Simulation summary

According to r²SCAN-D4//ωB97X-D3(BJ), the appearance of Br⁺ from gaseous SeBr(NH2) under electron impact (co-products: Se(NH2) + 2 e⁻) (remark: not checked against measurements) has a thermochemical threshold energy at 0 K of 13.99 eV.
According to ωB97M-V//ωB97X-D3(BJ), the reaction ZrFCl3(g) + e⁻ → ZrCl3⁺(g) + F(g) + 2e⁻ (remark: not checked against measurements) has a thermochemical threshold energy at 0 K of 14.36 eV.
At the CCSD(T)//ωB97X-D3(BJ) level, the gas-phase dissociative ionization e⁻ + Ga(allyl)Me2 → GaMe2 + allyl⁺ + 2 e⁻ (remark: not checked against measurements) shows a thermochemical threshold energy at 0 K of 10.74 eV.
According to r²SCAN-D4//ωB97X-D3(BJ), the dissociative attachment process e + SiF2(NiPr2) → F + SiF(NiPr2)⁻ in the gas phase (remark: not checked against measurements) has a thermochemical threshold energy at 0 K of 4.80 eV.
According to B2GP-PLYP-D3(BJ)//ωB97X-D3(BJ), the gas-phase dissociative ionization e⁻ + iBu → C3H6⁺ + CH3 + 2 e⁻ (parent molecule: isobutyl radical) (remark: not checked against measurements) has a thermochemical threshold energy at 0 K of 10.37 eV.
According to r²SCAN-D4//ωB97X-D3(BJ), the gas-phase dissociative ionization e⁻ + MoCp(CO)(NO) → MoCp(NO)⁺ + CO + 2 e⁻ (remark: not checked against measurements; the double hybrid and the other functionals disagree) has a thermochemical threshold energy at 0 K of 8.74 eV.
At the B2GP-PLYP-D3(BJ)//ωB97X-D3(BJ) level, the reaction CH2ClCH2Cl(g) + e⁻ → CH2Cl⁺(g) + CH2Cl(g) + 2e⁻ (parent molecule: 1,2-dichloroethane) (remark: this method's mean absolute error is over its lab check's limit) shows a thermochemical threshold energy at 0 K of 12.32 eV.
At the ωB97M-V//ωB97X-D3(BJ) level, the gas-phase ion-pair process e⁻ + Si(NH2)4 → Si(NH2)3⁺ + NH2⁻ + e⁻ (remark: not checked against measurements) shows a thermochemical threshold energy at 0 K of 9.48 eV.